DFT results

trigonal MgGeN2 in P3m1, (11-20) surface, slab thickness = 9.6 Å; GGA-PBEsol; ionization energy: 4.86 eV
cubic yttrium fluoride YF3 in Pm-3m; GGA-PBE (remark: doubtful); hole mass (harmonic mean over directions): 4.321 m_e
rhombohedral AlBN2 in R3m; MACE-MPA-0 (machine-learned potential); volume: 8.3 Å³ per atom
rhombohedral In5P4As in R3m; GGA-PBE; bulk modulus: 57 GPa
hexagonal niobium tungsten telluride NbWTe4 in P-6m2, neutral Te_Nb, 24-site supercell; rev-vdW-DF2; mean outward shift of the defect site's first shell of neighbours: 0.274 Å; largest shift of a host atom: 0.612 Å
tetragonal Al8Ni2Co4RhPt in I4/mmm; LDA (remark: doubtful: it includes the strain energy of another functional's geometry); formation energy: -0.75 eV per atom
hexagonal cesium tantalum telluride CsTaTe3 in P63/mmc, (10-10) surface, slab thickness = 6.9 Å; GGA-PBEsol; calculated band gap: 0.00 eV
trigonal indium gallium aluminum arsenide InGaAlAs3 in P3m1, (11-20) surface, slab thickness = 8.2 Å; HSE06@PBE; electron affinity: 3.69 eV
Al4As3P in Cm; PET-OMat-S (machine-learned potential); formation energy: -0.51 eV per atom
Ru, (0001) surface, slab thickness = 4.3 Å; WC; density of states within about 0.2 eV of the Fermi level: 1.381 states/eV per atom
Hf2TaNbSe8, sheet; PET-OMat-S (machine-learned potential); formation energy: -1.05 eV per atom
cubic zinc mercury telluride Zn3HgTe4 in P-43m; GGA-PBEsol; volume: 29.3 Å³ per atom
orthorhombic platinum nickel silicide PtNiSi2 in Pmn21; LDA; density of states within about 0.4 eV of the Fermi level: 0.295 states/eV per atom
orthorhombic cadmium indium gallium oxide CdInGaO4 in Imma; MACE-MPA-0+D3(BJ) (machine-learned potential); bulk modulus: 139 GPa
trigonal Al3PAs2 in P3m1, (11-20) surface, slab thickness = 10.0 Å; PET-OMat-S (machine-learned potential); surface energy: 0.75 J/m²
Mo3GeSi5 in Fmm2, neutral Mo vacancy (next to 1 Ge and 9 Si), 27-atom cell; r²SCAN (remark: doubtful: the average over energy may be far from the value at the Fermi level itself, and can even change the other way); density of states within about 0.4 eV of the Fermi level: 0.138 states/eV per atom
LaNi2Ge2 in I4/mmm, neutral Ni vacancy, 25-atom cell, from the pure elements; SevenNet-l3i5 (machine-learned potential); formation energy: 0.75 eV
triclinic Cu-Al compound Cu2Al5 in P-1, Ga_Al (next to 8 Al and 4 Cu), 1 in every 25 substituted; WC; density of states within about 0.4 eV of the Fermi level: 0.318 states/eV per atom
monoclinic MoWGeSi3 in Cm, Ga_Ge, dopant: Ga, 25%; LDA; density of states within about 0.4 eV of the Fermi level: 0.222 states/eV per atom
Al2NP in R3m; GGA-PBE; lattice constant a: 3.481 Å; lattice constant c: 17.48 Å
Cs2Al2As2O7 in Imm2; r²SCAN; formation energy: -2.36 eV per atom
AlP, (110) film, about 8 Å thick, with N for the outermost P; GGA-PBE; electron affinity: 4.41 eV
tetragonal rhodium nickel arsenide RhNiAs in P4/nmm, (100) surface, slab thickness = 3.6 Å; r²SCAN; density of states within about 0.2 eV of the Fermi level: 0.711 states/eV per atom
monoclinic lead hafnium titanium oxide Pb2HfTiO6 in Pm, neutral Va_O (next to 2 Hf), 30-site supercell; HSE; calculated widest gap near the Fermi level: 1.804 eV; calculated gap between filled and empty levels: 1.487 eV
Mo4SSe4Te3 in P3m1, Ta substituting for Mo (site 1 of 4), 1 in 12; rev-vdW-DF2 (remark: doubtful); lattice constant c: 26.50 Å
hexagonal barium gallium nitride Ba3GaN3 in P63/m, (0001) surface, slab thickness = 11.4 Å; PET-MAD-S 1.6 (machine-learned potential); surface energy: 0.47 J/m²
trigonal cadmium mercury sulfide CdHg2S3 in P3m1, neutral S_i, 24-atom supercell, referenced to the pure elements; GGA-PBEsol; formation energy: 1.43 eV
rhombohedral Zn2Cd3S3Se2 in R3m, (11-20) surface, slab thickness = 4.1 Å; GGA-PBEsol; electron affinity: 3.73 eV
B1 SrSe; PET-OMat-S (machine-learned potential); formation energy: -2.06 eV per atom; vs experiment: formation enthalpy = -92.2 kcal/mol (298 K)
Zr2Ga in I4/mcm; vdW-DF-C09; density of states within about 0.4 eV of the Fermi level: 1.013 states/eV per atom
tetragonal Mg-Cd-Cu compound Mg3CdCu8 in P-4m2, neutral Va_Mg (next to 12 Cu and 4 Mg), 24-site supercell; LAK; density of states within about 0.4 eV of the Fermi level: 0.347 states/eV per atom
rhombohedral HgCdSSe in R3m, (11-20) surface, slab thickness = 4.3 Å; GGA-PBE; ionization energy: 5.69 eV